{"compound": "KNp2Te6", "space_group": "Immm", "method": "DFT-LDA", "remark": "doubtful: it includes the strain energy of another functional's geometry", "E_form [eV per atom]": -0.48}
{"compound": "HfMn2Ag3", "space_group": "P4/mmm", "method": "DFT (PBEsol)", "E_form [eV per atom]": 0.25}